DFT results

| crystal | case | theory | EA [eV] |
|---|---|---|---|
| ZrNiGe half-Heusler | (110) facet, 8.2 Å thick | DFT (PBEsol) | 3.78 |